DFT results

formula & symmetry & case & experiment & theory & average hole effective mass (HSE06) [m_0] \\
\hline
GaAs (gallium arsenide) & - & - & hole mass 0.45 m_e (valence band mass) & HSE06 with spin-orbit coupling where it matters, averaged at 300 K, over all directions & 0.38 \\
Ba2GeSe2S2 & Ama2 & carriers: holes & - & HSE06 with spin-orbit coupling where it matters, averaged at 300 K, over all directions & 1.01 \\